Simulation summary

cubic Cd3 Mo1 (Pm-3m) | DFT-PBEsol | elastic constant C44: 76.84 GPa | Poisson's ratio (Hill average): 0.314 | longitudinal speed of sound in a polycrystal: 4.431 km/s | transverse speed of sound in a polycrystal: 2.305 km/s | elastic Debye temperature: 292.6 K
orthorhombic Ge1 O4 Ti1 (Cmmm), using the GeSiO₄ cell parameters | DFT-PBE | hole mass (harmonic mean over directions): 1.483 m_e
trigonal ordered In₀.₅Ga₀.₅N (P3m1) | DFT-PBE | density: 6.376 g/cm³ | mean distance to the nearest neighbour: 2.016 Å | lattice constant a: 3.393 Å | lattice constant c: 5.553 Å | mean distance from the N site to its 4 nearest neighbours: 2.081 Å
trigonal Al1 As6 Ga4 In1 (P3m1) | DFT-PBEsol | energy of formation: -0.29 eV per atom